formula & symmetry & system & method & remark & result \\
\hline
trigonal Zn$_6$SSe$_4$Te & P3m1, #156 & - & r²SCAN & - & m$_h$* (harmonic average over directions) 0.329 mₑ \\
monoclinic ordered LiIn$_{0.5}$Al$_{0.5}$SSe & C2, #5 & - & PET-OMat-S (machine-learned potential) & - & bulk modulus K 37 GPa \\
tetragonal Pt$_2$RhAl & P4/mmm, #123 & - & GGA-PBEsol & - & electronic DOS in a window of about ±0.2 eV centered on the Fermi energy 0.649 states/eV per atom; mean Fermi speed 4.986 10⁵ m/s \\
triclinic BaAu$_2$SiTe$_3$Se & P1, #1 & ε_[100] = +1.6%, uniaxial & GW (G0W0 from HSE06) & - & theoretical smallest direct gap 1.710 eV \\
cubic K$_2$CaMgF$_6$ & Fm$\bar{3}$m, #225 & fixed Rb$_2$CaMgF$_6$ cell & MVS & - & theoretical smallest direct gap 8.013 eV \\
trigonal BaMgBiH & P3m1, #156 & - & LAK & - & V/N 28.2 Å³/atom \\
Cr3Si-type V$_3$Ge & - & ε_[110] = +1.2%, uniaxial & r²SCAN & - & calculated density 7.028 g/cc; mean nearest-neighbor separation 2.430 Å; smallest first-neighbour distance of germanium 2.645 Å; distance from germanium to the furthest atom in its first coordination sphere 2.655 Å; mean lateral strain ε$_{lat}$ -0.463 % \\
tetragonal MgCd$_2$Be$_2$Te$_5$ & I$\bar{4}$m2, #119 & [001], [110] shear strain component = +2.25% & r²SCAN+D3(BJ) & - & orientationally averaged electronic relative permittivity ε$_r$,∞ 6.726; n$_{avg}$ (long-wavelength limit, mean over directions) 2.594 \\
trigonal Hf$_2$SnPtS$_8$ & P3m1, #156 & - & rVV10 & - & ΔE$_f$ -1.09 eV atom⁻¹ \\
rhombohedral AuCrO$_2$ & R$\bar{3}$m, #166 & - & SevenNet-0 (machine-learned potential) & not the ground state; without LO-TO splitting & highest optical phonon frequency at Γ 609 1/cm \\
tetragonal BaPdInZn$_2$ & I4mm, #107 & fixed BaPdInSn$_2$ cell & SG4 & - & electronic DOS in a window of about ±0.2 eV centered on the Fermi energy 0.706 states/eV per atom \\
NaCdCl3 & Pm-3m & - & GW (G0W0 from LDA) & - & theoretical smallest direct gap 4.934 eV \\